Simulation summary

| Compound | Symmetry | System | Method | Result | experiment |
|---|---|---|---|---|---|
| cubic Cu3SbS3 | P2_13 | - | HSE06 | calculated minimum direct band gap 2.25 eV | Cu3SbS3 (I-43m): band gap = 1.0 eV (approximate) |
| orthorhombic BiRuS | Pbca | (0 1 0)-oriented surface | r²SCAN | surface energy per unit area 0.9 J/m2 | - |
| monoclinic NaBaSr2GaSbAsTe2 | P2_1/c | - | r2SCAN+rVV10 | magnetization M 0.0 μB per atom | - |
| calcium ferrite-type magnesium aluminate | - | - | HSE06 | calculated band gap Eg 7.2 eV | - |
| trigonal Pt2SnO6 | P-31m | - | r2SCAN+rVV10 | calculated band gap Eg 1.9 eV | - |
| monoclinic Ba2FeS4 | P2_1/m | - | r2SCAN+rVV10 | maximum on-site magnetic moment 3.22 μB; saturation magnetic polarisation Js 0.00 T; absolute spin polarisation at the Fermi level 0.00 %; E(lowest non-FM order) − E(FM) -28 meV per magnetic atom | - |
| triclinic BiCmV6O18 | P1 | - | HSE06 | calculated minimum direct band gap 4.02 eV | - |
| orthorhombic ordered WSe1.5S0.5 | Cmce | - | HSE06 | calculated band gap Eg 1.7 eV | - |